Computed values

W3B2 (space group #127) by PBEsol -> volume 11 Å³/atom
Hf3Ti2C2N3 (space group #166), neutral Ti antisite on the Hf site (Ti_Hf) (next to 6 N), 40-atom supercell, elemental reference states by r2SCAN+SOC (remark: doubtful: it includes the strain energy of another functional's geometry) -> formation energy 0.0 eV
Y3Mn3S8 (space group R-3m) by N12 (remark: not the ground state) -> density of states within about 0.4 eV of the Fermi level 0.267 states/eV per atom, spin polarisation near the Fermi level 29.75 %, largest spin moment on one atom 4.111 μB
Na2CdSiSe4(100) surface (space group #121), film 11.2 angstroms in thickness by HSE06 -> surface energy 0.2 J/m2
Ag2HgGeS2Se2 (space group Fmm2) by HSE06 -> lattice constant a 8.065 Å, lattice constant b 8.267 Å, lattice constant c 12.01 Å, density 5.897 g/cm³, mean distance to the nearest neighbour 2.400 Å, shortest distance between two atoms 2.240 Å
Hf2NbSe2Te4 (space group #156), neutral vacant Se site (Va_Se) (site 1 of 2), simulation box of 36 atoms by r2SCAN+D3(BJ) -> mean outward shift of the defect site's first shell of neighbours 0.007 Å, largest shift of a host atom 0.028 Å
BaPbRhGe2 (space group Fmm2) by PBEsol+DMFT -> largest lasting moment of a d shell in the paramagnet 0.040 μB, largest instantaneous moment of a d shell 1.137 μB, mass enhancement of the quasiparticles 1.037
AgMnO4(010) surface (space group #14), film 12.5 angstroms in thickness by r2SCAN+rVV10 -> ionization potential 6.6 eV